1. PSe (P-3m1, no. 164), uniaxially strained by +2.25% along [11-20]: DFT-LDA strain energy Es 3.433 meV per atom, σ_uniaxial (tensile > 0) 2.575 GPa
2. α-quartz SiO2 (P3221), -4.5% biaxial strain in the (0001) plane: PBEsol+D3(BJ) strain energy Es 15.85 meV per atom, mean biaxial stress (tension positive) -4.659 GPa
3. Al3YN4 (Cmmm, no. 65), biaxially strained by +3% in the (001) plane, cell otherwise fixed: MACE-MPA-0+D3(BJ) (machine-learned potential) strain energy Es 29.79 meV per atom, mean biaxial stress (tension positive) 14.95 GPa
4. SiGe3C4 (P-43m), +3% biaxial strain in the (111) plane: MACE-MPA-0 (machine-learned potential) strain energy Es 26.87 meV per atom, mean biaxial stress (tension positive) 11.66 GPa
5. Ca3WO6 (R-3), +1% biaxial strain in the (0001) plane: DFT (PBEsol) strain energy Es 1.333 meV per atom, mean biaxial stress (tension positive) 1.804 GPa
6. ordered Sc0.5Ga0.5N (R-3m, no. 166), biaxially strained by +1% in the (10-10) plane, cell otherwise fixed: optB88-vdW strain energy Es 3.172 meV per atom, mean biaxial stress (tension positive) 4.662 GPa
7. ordered Si0.5Ge0.2Sn0.3 (Cm, no. 8), (001) plane strained biaxially by +1%: DFT-LDA strain energy Es 1.846 meV per atom, mean biaxial stress (tension positive) 1.306 GPa
8. beta-TaNO (P2_1/c, no. 14), (010) plane strained biaxially by +1.6%: PET-OMat-S (machine-learned potential) strain energy Es 7.689 meV per atom, mean biaxial stress (tension positive) 7.062 GPa
9. ordered KTa0.5Nb0.5O3 (P4/mmm, no. 123), sheared by +3.6% between the [100] and [001] axes: DFT (PBEsol) strain energy Es 5.022 meV per atom, shear stress σs 3.509 GPa
10. AuNi4Co2Fe (Pmm2, no. 25), (100) plane strained biaxially by +1%: MACE-MPA-0 (machine-learned potential) strain energy Es 1.694 meV per atom, mean biaxial stress (tension positive) 2.181 GPa
11. Zn5MgO6 (Cm, no. 8), (001) plane strained biaxially by -0.75%: MACE-MPA-0+D3(BJ) (machine-learned potential) strain energy Es 0.704 meV per atom, mean biaxial stress (tension positive) -1.250 GPa
12. WS2, sheet, +0.5% uniaxial strain along a shortest lattice vector: DFT (PBE) strain energy Es 0.309 meV per atom, in-plane uniaxial stress (+ tensile, − compressive) 0.659 N/m
13. ordered Ge0.75Si0.25 (R3m, no. 160), (0001) plane strained biaxially by -2.25%: PET-OMat-S (machine-learned potential) strain energy Es 12.02 meV per atom, mean biaxial stress (tension positive) -3.899 GPa
14. Y2SiGeO7 (Cm), -3% uniaxial strain along [010], other dimensions held: DFT (PBEsol) strain energy Es 7.069 meV per atom, σ_uniaxial (tensile > 0) -5.174 GPa
15. HgVLu (Fmm2, no. 42), (010) plane strained biaxially by -3%: MACE-MPA-0 (machine-learned potential) strain energy Es 17.73 meV per atom, mean biaxial stress (tension positive) -5.004 GPa
16. Ga3ScO6 (Cm, no. 8), biaxially strained by +3% in the (001) plane, cell otherwise fixed: PET-OMAD-S (machine-learned potential) strain energy Es 15.42 meV per atom, mean biaxial stress (tension positive) 6.805 GPa
17. ordered Ge0.5Si2.5N4 (I-4, no. 82), (110) plane strained biaxially by -1%: SevenNet-l3i5+D3(BJ) (machine-learned potential) strain energy Es 3.291 meV per atom, mean biaxial stress (tension positive) -5.450 GPa
18. GeSb2S4, sheet, -0.5% biaxial strain in its plane: rev-vdW-DF2 strain energy Es 0.467 meV per atom, average in-plane stress (tensile positive) -0.671 N/m
19. ordered W0.75Mo0.25SeTe0.75S0.25 (Pm, no. 6), sheared by +1.12% between the [100] and [010] axes: PET-MAD-S 1.6+D3(BJ) (machine-learned potential) strain energy Es 0.627 meV per atom, shear stress σs 0.763 GPa
20. cadmium metastannate (R32, no. 155), (0001) plane strained biaxially by +3%: DFT (r2SCAN) strain energy Es 21.81 meV per atom, mean biaxial stress (tension positive) 8.849 GPa
21. beta-zinc metaphosphate, (001) plane strained biaxially by +1%: PET-OMAD-S+D3(BJ) (machine-learned potential) strain energy Es 0.673 meV per atom, mean biaxial stress (tension positive) 0.850 GPa
22. ordered W0.5Mo0.5O3 (Amm2, no. 38), sheared by +2.4% between the [100] and [010] axes: PET-OMAD-S (machine-learned potential) strain energy Es 1.517 meV per atom, shear stress σs 1.427 GPa
23. LiGaS2 (P-3m1), +3% biaxial strain in the (0001) plane: DFT (PBE) strain energy Es 15.07 meV per atom, mean biaxial stress (tension positive) 4.726 GPa
24. Pr2CN2O2 (P-3m1, no. 164), uniaxially strained by +1.5% along [11-20]: SevenNet-0 (machine-learned potential) strain energy Es 1.128 meV per atom, σ_uniaxial (tensile > 0) 1.477 GPa